Computed values

Within DFT-r2SCAN, InSc<sub>2</sub>LuN<sub>4</sub> (I4/mmm, #139) is found to have a ρ of 7.341 g/cm³, an average nearest-neighbor distance of 2.297 Å, a lattice parameter a of 4.624 Å, a lattice parameter c of 9.220 Å and an average Lu-site bond length (6 nearest neighbors) of 2.302 Å.
CdMgCs<sub>2</sub>AsP (I2<sub>1</sub>2<sub>1</sub>2<sub>1</sub>, #24) was studied in DFT-HSE06, where its ρ equals 4.543 g/cm³, its average nearest-neighbor distance equals 3.001 Å, its lattice parameter a equals 6.478 Å, its b lattice parameter equals 6.482 Å, its lattice parameter c equals 17.70 Å and its average distance d<sub>avg</sub> from P to the 4 nearest atoms equals 2.690 Å.
Within DFT-PBEsol, ordered Na<sub>0.5</sub>Li<sub>1.5</sub>O (P-4m2, #115) is found to have a ρ of 2.164 g/cm³, an average nearest-neighbor distance of 2.092 Å, a lattice parameter a of 3.451 Å, a lattice parameter c of 4.884 Å and an average O-site bond length (8 nearest neighbors) of 2.116 Å.
IrHf<sub>3</sub>Zr<sub>2</sub> (R-3m, #166) was studied in DFT-r2SCAN, where its ρ equals 11.85 g/cm³, its average nearest-neighbor distance equals 2.799 Å, its lattice parameter a equals 5.966 Å, its lattice parameter c equals 12.41 Å and its average Hf-site bond length (12 nearest neighbors) equals 3.081 Å.
PtMoSe<sub>4</sub> (P-6m2, #187) was studied in r²SCAN+rVV10, where its ρ equals 7.900 g/cm³, its average nearest-neighbor distance equals 2.541 Å, its lattice parameter a equals 3.405 Å, its lattice parameter c equals 12.70 Å and its average Pt-site bond length (6 nearest neighbors) equals 2.530 Å.
Within DFT-r2SCAN, CuTi<sub>3</sub> (Pm-3n, #223) is found to have a ρ of 5.598 g/cm³, an average nearest-neighbor distance of 2.559 Å, a lattice parameter a of 4.972 Å and an average Cu-site bond length (12 nearest neighbors) of 2.779 Å.
Within DFT-r2SCAN, Ga<sub>5</sub>InSb<sub>6</sub> (P-4m2, #115) is found to have a ρ of 5.537 g/cm³, an average nearest-neighbor distance of 2.675 Å, a lattice parameter a of 4.386 Å, a lattice parameter c of 18.61 Å and an average Sb-site bond length (4 nearest neighbors) of 2.687 Å.
Within DFT-PBEsol, VRbOCl<sub>4</sub> (C2, #5) is found to have a ρ of 2.784 g/cm³, an average nearest-neighbor distance of 2.215 Å, a lattice parameter a of 11.43 Å, a lattice parameter c of 6.866 Å, a lattice angle β of the conventional cell of 110.0 ° and a mean nearest-neighbour distance of Cl of 2.258 Å.
GaAgRhIr (F-43m, #216) was studied in DFT-r2SCAN, where its ρ equals 13.41 g/cm³, its average nearest-neighbor distance equals 2.669 Å, its lattice parameter a equals 6.164 Å and its average Ag-site bond length (8 nearest neighbors) equals 2.669 Å.
Within DFT-r2SCAN, MgSr<sub>4</sub>S<sub>5</sub> (I4/mmm, #139) is found to have a ρ of 3.433 g/cm³, an average nearest-neighbor distance of 2.833 Å, a lattice parameter a of 4.206 Å, a lattice parameter c of 29.27 Å and an average Mg-site bond length (6 nearest neighbors) of 2.875 Å.
Within DFT-r2SCAN, Al<sub>3</sub>GaBP<sub>5</sub> (R3m, #160) is found to have a ρ of 2.799 g/cm³, an average nearest-neighbor distance of 2.245 Å, a lattice parameter a of 3.750 Å, a lattice parameter c of 46.23 Å and an average distance from the P site to the atoms in its nearest-neighbour shell of 2.300 Å.
Within DFT-r2SCAN, Al<sub>3</sub>Ru<sub>2</sub> (P-3m1, #164) is found to have a ρ of 6.135 g/cm³, an average nearest-neighbor distance of 2.495 Å, a lattice parameter a of 4.188 Å, a lattice parameter c of 5.044 Å and an average Ru-site bond length (11 nearest neighbors) of 2.650 Å.
Within DFT-r2SCAN, NiIrSb (P4/nmm, #129) is found to have a ρ of 13.35 g/cm³, an average nearest-neighbor distance of 2.530 Å, a lattice parameter a of 3.799 Å, a lattice parameter c of 6.424 Å and an average Ir-site bond length (13 nearest neighbors) of 2.968 Å.
Ga<sub>3</sub>CuMg<sub>3</sub>Ge<sub>2</sub> (P-62m, #189) was studied in DFT-r2SCAN, where its ρ equals 5.221 g/cm³, its average nearest-neighbor distance equals 2.616 Å, its lattice parameter a equals 6.702 Å, its lattice parameter c equals 4.013 Å and its average Cu-site bond length (9 nearest neighbors) equals 2.609 Å.
Within DFT-r2SCAN, Cs4Ba3SrAs2Sb2 (Fmm2) is found to have a ρ of 4.066 g/cm³, an average nearest-neighbor distance of 3.422 Å, a lattice parameter a of 11.59 Å, a b lattice parameter of 11.62 Å, a lattice parameter c of 17.29 Å and an average distance d<sub>avg</sub> from Sr to the 4 nearest atoms of 3.279 Å.
Within DFT-r2SCAN, HfCa<sub>6</sub>Se<sub>7</sub>S (I4mm, #107) is found to have a ρ of 4.146 g/cm³, an average nearest-neighbor distance of 2.804 Å, a lattice parameter a of 8.266 Å, a lattice parameter c of 11.77 Å, an average distance d<sub>avg</sub> from S to the 5 nearest atoms of 2.840 Å and an average distance d<sub>avg</sub> from Se to the 5 nearest atoms of 2.908 Å.
Sc<sub>3</sub>SbGa<sub>4</sub>O<sub>12</sub> (P2, #3) was studied in DFT-HSE06, where its ρ equals 4.997 g/cm³, its average nearest-neighbor distance equals 1.877 Å, its lattice parameter a equals 4.910 Å, its b lattice parameter equals 9.545 Å, its lattice parameter c equals 5.164 Å and its lattice angle β of the conventional cell equals 92.76 °.
Zn<sub>2</sub>K<sub>3</sub>RbSe<sub>4</sub> (Cm, #8) was studied in DFT-HSE06, where its ρ equals 3.515 g/cm³, its average nearest-neighbor distance equals 2.857 Å, its lattice parameter a equals 15.09 Å, its b lattice parameter equals 6.521 Å, its lattice parameter c equals 7.052 Å and its lattice angle β of the conventional cell equals 117.9 °.
LiSc<sub>2</sub> (P2<sub>1</sub>/m, #11) was studied in DFT-r2SCAN, where its ρ equals 2.369 g/cm³, its average nearest-neighbor distance equals 3.021 Å and its average distance d<sub>avg</sub> from Li to the 12 nearest atoms equals 3.164 Å.
SnLuLa<sub>2</sub>N (P4/mmm, #123) was studied in DFT-r2SCAN, where its ρ equals 7.818 g/cm³, its average nearest-neighbor distance equals 2.657 Å, its lattice parameter a equals 5.184 Å, its lattice parameter c equals 4.628 Å and its average Lu-site bond length (2 nearest neighbors) equals 2.314 Å.
Within DFT-HSE06, RbAuC2 (P4/mmm) is found to have a ρ of 4.705 g/cm³, an average nearest-neighbor distance of 1.935 Å, a lattice parameter a of 4.557 Å, a lattice parameter c of 5.208 Å and an average Rb-site bond length (8 nearest neighbors) of 3.281 Å.
HfAu4Al3 (P4/mmm) was studied in DFT-PBEsol, where its ρ equals 13.02 g/cm³, its average nearest-neighbor distance equals 2.766 Å, its lattice parameter a equals 4.385 Å, its lattice parameter c equals 6.944 Å and its average Au-site bond length (13 nearest neighbors) equals 2.927 Å.
ScMg<sub>4</sub>Sr (F-43m, #216) (+0.8% axial strain in the [110] direction) was studied in DFT-r2SCAN, where its ρ equals 2.349 g/cm³, its average nearest-neighbor distance equals 3.210 Å, its distance from scandium to the closest atom in its first coordination shell equals 3.563 Å, its longest center-to-vertex distance in the Sc coordination polyhedron equals 3.759 Å and its average lateral strain equals -0.173 %.
Within DFT-r2SCAN, ZnCu<sub>6</sub>Ge (P-6m2, #187) is found to have a ρ of 8.909 g/cm³, an average nearest-neighbor distance of 2.564 Å, a lattice parameter a of 5.165 Å, a lattice parameter c of 4.189 Å and an average Zn-site bond length (12 nearest neighbors) of 2.579 Å.
ordered Pd<sub>2</sub>Si<sub>0.25</sub>Ge<sub>0.75</sub> (I4mm, #107) was studied in DFT-r2SCAN, where its ρ equals 9.951 g/cm³, its average nearest-neighbor distance equals 2.404 Å, its lattice parameter a equals 5.362 Å, its lattice parameter c equals 12.74 Å, its average distance d<sub>avg</sub> from Si to the 9 nearest atoms equals 2.584 Å and its average distance d<sub>avg</sub> from Ge to the 9 nearest atoms equals 2.620 Å.
CsI<sub>2</sub> (C2/m, #12) was studied in DFT-r2SCAN, where its ρ equals 3.841 g/cm³, its average nearest-neighbor distance equals 3.345 Å, its lattice parameter a equals 7.375 Å, its b lattice parameter equals 7.373 Å, its lattice parameter c equals 12.84 Å and its lattice angle β of the conventional cell equals 106.6 °.
AlCo<sub>7</sub> (Fm-3m, #225) (-0.75% axial strain in the [001] direction) was studied in DFT-r2SCAN, where its ρ equals 8.211 g/cm³, its average nearest-neighbor distance equals 2.500 Å, its distance from aluminum to the closest atom in its first coordination shell equals 2.500 Å, its longest center-to-vertex distance in the Al coordination polyhedron equals 2.514 Å and its average lateral strain equals 0.347 %.
Within DFT-r2SCAN, InTlTeS<sub>4</sub> (I-4, #82) is found to have a ρ of 4.987 g/cm³, an average nearest-neighbor distance of 2.541 Å, a lattice parameter a of 7.441 Å, a lattice parameter c of 6.917 Å, an average distance d<sub>avg</sub> from In to the 4 nearest atoms of 2.501 Å and an average distance d<sub>avg</sub> from Tl to the 4 nearest atoms of 2.579 Å.
Within DFT-HSE06, AgLi<sub>2</sub>SO<sub>4</sub>F (P-42m, #111) is found to have a ρ of 3.632 g/cm³, an average nearest-neighbor distance of 1.847 Å, a lattice parameter a of 4.824 Å, a lattice parameter c of 4.652 Å, an average distance d<sub>avg</sub> from Ag to the 6 nearest atoms of 2.377 Å and an average distance d<sub>avg</sub> from Li to the 6 nearest atoms of 2.331 Å.
Within DFT-r2SCAN, AuPtIrZr (Pmmm, #47) is found to have a ρ of 17.00 g/cm³, an average nearest-neighbor distance of 2.805 Å, a lattice parameter a of 3.878 Å, a b lattice parameter of 4.054 Å, a lattice parameter c of 4.196 Å and an average Zr-site bond length (12 nearest neighbors) of 2.860 Å.
Within DFT-r2SCAN, ScSbCo2O6 (R3) (remark: not the ground state) is found to have a ρ of 5.722 g/cm³, an average nearest-neighbor distance of 2.005 Å, a lattice parameter a of 5.225 Å, a lattice parameter c of 14.01 Å and an average Co-site bond length (6 nearest neighbors) of 2.136 Å.
Pt<sub>8</sub>IrMo (P4/m, #83) was studied in DFT-r2SCAN, where its ρ equals 20.31 g/cm³, its average nearest-neighbor distance equals 2.738 Å, its lattice parameter a equals 6.215 Å, its lattice parameter c equals 3.914 Å, its average distance d<sub>avg</sub> from Ir to the 12 nearest atoms equals 2.787 Å and its average distance d<sub>avg</sub> from Mo to the 12 nearest atoms equals 2.745 Å.